crystal, method, remark, result
amorphous Hf63Ti20La17 oxide, r²SCAN with HSE06's shift, a learned potential made the glass, computed Tauc gap 4.35 eV; refractive index at 633 nm 2.112
non-crystalline HfOxNy (N/(N+O) = 0.5), r²SCAN with HSE06's shift, a learned potential made the glass, computed Tauc gap 3.17 eV; refractive index at 633 nm 2.496
non-crystalline Ge35Sb29Se36, r²SCAN with HSE06's shift, "a learned potential made the glass; this method failed a lab check: Tauc gap, between like materials", computed Tauc gap 0.491 eV
amorphous Si93Al7 oxynitride with 51% N, r²SCAN with HSE06's shift, a learned potential made the glass, computed Tauc gap 5.17 eV; refractive index at 633 nm 1.718
non-crystalline SiOxNy (N/(N+O) = 0.75), r²SCAN with HSE06's shift, a learned potential made the glass, computed Tauc gap 4.72 eV; refractive index at 633 nm 1.912
non-crystalline Al0.8Si0.2OxNy (N/(N+O) = 0.44), r²SCAN with HSE06's shift, a learned potential made the glass, computed Tauc gap 4.64 eV; refractive index at 633 nm 1.862
non-crystalline La0.45Te0.55O1.775, r²SCAN with HSE06's shift, a learned potential made the glass, computed Tauc gap 4.00 eV; refractive index at 633 nm 2.047
non-crystalline Hf0.87Si0.13O2, r²SCAN with HSE06's shift, a learned potential made the glass, computed Tauc gap 5.59 eV; refractive index at 633 nm 2.036